Crystal & Symmetry & System & Theory & Calculated bandgap [eV] \\
\hline
C6H8N8O8 & C2/m, no. 12 & at 1.5 GPa & PBEsol+D3 & 1.07 \\
ScTiSnN & P-6m2, no. 187 & - & DFT-HSE06 & 0.00 \\